First-principles data

Within r²SCAN + T-matrix and Boltzmann transport, the Y<sub>Si</sub> defect in diamond cubic silicon [#227] (q = -1, Y relaxed off-site, no electron–phonon scattering) (remark: this method missed its lab check on dopants that give free carriers; rough, as an atom is too loosely held to be harmonic) is found to have a κ<sub>L</sub> at room temperature with 1 × 10¹⁷ defects/cm³ of 161 W/mK, a lattice thermal conductivity at room temperature for a defect concentration of 1 × 10¹⁸ cm⁻³ of 146 W/mK, a phononic thermal conductivity at room temperature with 1 × 10¹⁹ defects per cubic centimetre of 103 W/mK and a k<sub>ph</sub> (300 K, defect conc. 1e20 cm⁻³) of 38.6 W/mK.
Within PBE0-D3(BJ)//ωB97X-D3(BJ), the loss of NH<sub>2</sub> from Ru(NH<sub>2</sub>)<sub>2</sub> to give Ru(NH<sub>2</sub>) in the gas phase (remark: not checked against measurements; a ground state's spin is unsure) is found to have a ΔE<sub>diss</sub>(0 K) of 3.11 eV.
Within ωB97X-D3(BJ), the entrance-channel complex of the gas-phase Al(CH<sub>3</sub>)<sub>2</sub>Cl + Cl → Al(CH<sub>2</sub>)(CH<sub>3</sub>)Cl + HCl abstraction (multiplicity = 2) is found to have a S<sub>rel</sub> (298 K, 1 bar, separated reactants as zero) of -109.5 J/(mol K), a d(Al–Cl) of the additional bond between the reactants of 2.11 Å, a MBO(Al–Cl) for the additional bond between reactants 1 and 2 of 1.15, a Hirshfeld charge of the first reactant fragment of 0.24 e and a summed atomic spin populations Σρ_spin of the reactant 1 fragment of 0.97.
Within r²SCAN, Ca on Si's site in 4H-SiC [P63mc] (in its lowest form at each charge) (remark: the spin is unsure; not checked against measurements) is found to have a lowest eigenvalue of the elastic dipole tensor in charge state 0 (positive for lattice expansion) of 16.0 eV, a P<sub>2</sub> (q = 0), elastic dipole tensor eigenvalue with P<sub>1</sub> ≤ P<sub>2</sub> ≤ P<sub>3</sub> (positive for expansion) of 20.6 eV and a maximum eigenvalue of the elastic dipole tensor P<sub>ij</sub> for q = 0 (positive = expansive) of 20.6 eV.
the splitting of the Si(OH)F-Si bond by F⁻ at a (100)-type edge atom of a water-solvated ten-atom silicon cage with dangling bonds saturated by hydrogen (associative pathway, 3 additional explicit waters, etchant concentration 1 mol/L) was studied in ωB97M-V/SMD//B3LYP-D4 (remark: this method missed its lab check), where its ΔG‡ at 25 °C (maximum rise in G from the reactants or any prior minimum) equals 20.4 kJ mol⁻¹, its log10 of the Eyring rate constant per bond (s⁻¹) at 25 °C and 1 M etchant equals 9.2 and its log_10 of the per-bond second-order Eyring rate constant (M⁻¹ s⁻¹) at 25 °C in the dilute limit equals 9.3.
Within HSE06 ΔSCF on r²SCAN+rVV10 geometries, a Ti atom (in Cl3Ti; bonded to 3 Cl, and to 2 O of the surface) of the adsorbed product of the step O-H* + TiCl4 → O-TiCl3* + HCl on a-InGaZnO<sub>4</sub> functionalized with OH at 6.9 groups/nm² (surface coverage 0.86 nm⁻²) (remark: not checked against measurements; one small patch, and a learned potential made the glass; the surface is metastable, as it has a lower form; the product may have lower forms; less sure, as electrons probably drifted into a level that the hole pulls down; less sure for a transition metal in a compound) is found to have a Ti 2p3/2 chemical shift referenced to the titanium atom bonded to 4 Cl in the free TiCl<sub>4</sub> molecule of -2.08 eV.
Within scalar-relativistic r²SCAN, an isolated pair of neutral Se and Ir atoms (lowest electronic state found) is found to have a HOMO energy at 0.35 Å of -3.48 eV, a HOMO energy at 0.4 Å of -4.04 eV, a HOMO energy at 0.45 Å of -4.69 eV, a HOMO energy at 0.5 Å of -4.49 eV, a HOMO energy at 0.6 Å of -4.39 eV and a HOMO energy at 0.7 Å of -4.55 eV.
Within a collision-limit estimate on r²SCAN-D4//PBE0-D3(BJ), the gas-phase reaction SbBr → Sb + Br (remark: not checked against measurements) is found to have a log10(k∞,max/s⁻¹) at 200 °C of -14.9, a log10(k∞,max/s⁻¹) at 300 °C of -9.8 and a log10(k∞,max/s⁻¹) at 400 °C of -6.2.
Within r²SCAN ΔSCF on r²SCAN+rVV10 geometries, a C atom (in C7H6O; bonded to H and 2 C; one of 5 alike) of reacted benzaldehyde (turned into C8H9O (with CH3 from the slab, on Si)) on TMS-functionalized α-cristobalite SiO<sub>2</sub>(101) with 2.4 O-TMS and 2.4 OH per nm² (surface coverage 0.61 nm⁻²) (remark: its lab check passed, but had no case like this; one of several forms of this termination; other products may be lower) is found to have a binding energy E<sub>b</sub> of the carbon 1s level with respect to the vacuum level of the surface without adsorbates (calibrated to one measured line) of 289.11 eV.
An O atom (bonded to 3 In and 1 Zn; 3.29 Å from the defect) at interstitial H (charge -1; as a hydroxyl; nearest metals Zn at 2.5 Å, Zn at 2.6 Å, Zn at 2.7 Å, In at 2.8 Å and Zn at 3.0 Å) in amorphous In-Zn-O with In:Zn = 1:1 was studied in r²SCAN (remark: such values missed their lab check; a learned potential made the glass; it may ionize in a larger cell; metals trap two of the electrons, and in HSE06 such forms are almost never as stable as charge +1; includes a lasting rearrangement of the glass), where its ¹⁷O NMR quadrupolar coupling parameter C_Q equals -1.07 MHz and its EFG asymmetry parameter η equals 0.73.
wurtzite-structure AlN containing 16.7 at.% zinc and 16.7 at.% hafnium relative to total cations (zero stress, one Al<sub>32</sub>Zn<sub>8</sub>Hf<sub>8</sub>N<sub>48</sub> SQS supercell, coherent switching path through the planar layered-hexagonal structure) was studied in PBEsol (remark: not checked against measurements), where its ferroelectric switching barrier equals 132.0 meV per formula unit, its energy of the switched state referenced to the as-built state, dopants staying on the same sites equals -8.0 meV per formula unit and its spontaneous polarization P<sub>s</sub> (half the switched charge along c) equals 119.7 μC/cm².
Within transition-state theory on optB88-vdW//r²SCAN+rVV10, tricarbonyl(trimethylenemethane)ruthenium adsorbed on a full inhibitor layer of (dimethylamino)trimethylsilane (bound by SiMe3(NMe2) + H* → SiC3H9* + C2H7N; 2.5 per nm²), less one molecule per cell, on amorphous HfO<sub>2</sub> with 6.7 OH per 100 Å² of surface (supercell area 1.19 nm², p<sub>gas</sub> = 10 Pa) (remark: not checked against measurements; one patch of a glass that a learned potential made; with estimated vibrations) is found to have a log10 of the fractional coverage of physisorbed or chemisorbed intact molecules in equilibrium with the gas at 250 °C, not counting reactions of -5.2.
Within PBEsol ΔSCF on r²SCAN+rVV10 geometries, a C atom (bonded to H and 2 C) of intact adsorbed acetylacetone (enol) on bare α-Al2O3(0001) (coverage 0.73 per nm²) (remark: not checked against measurements; at best metastable, as a reacted form is lower; less sure, as electrons probably drifted into a level that the hole pulls down) is found to have a C 1s core-electron binding energy shift (ΔCEBE) from the C whose bonded neighbours are H and 2 C in gas-phase H(acac) of 0.37 eV.
the gas-phase dissociation SiCl3(NMe2)⁺ → SiCl2(NMe2) + Cl⁺ was studied in ωB97M-V//ωB97X-D3(BJ) (remark: not checked against measurements), where its fragmentation energy at 0 K equals 9.23 eV.
Within r²SCAN-D4/SMD//B3LYP-D4, the wet-etch step in which HCl in water breaks the Ge-O bond of GeF<sub>3</sub>-OSiH<sub>3</sub> (cluster model of the oxide formed on SiGe) (3 additional explicit water molecules, 1 M preassociated etchant, associative pathway) (remark: this method missed its lab check) is found to have a ΔG of TS5 (Ge–O cleavage) vs. separated reactants at 25 °C of -7.6 kJ mol⁻¹ and a Gibbs energy ΔG of the post-reactive complex relative to the reactants at infinite separation (25 °C) of -36.1 kJ mol⁻¹.
Within CCSD(T)//ωB97X-D3(BJ), the gas-phase dissociation Mg(O2CH)2 → Mg(O2CH) + O2CH (remark: not checked against measurements) is found to have a ΔE<sub>diss</sub>(0 K) of 5.81 eV.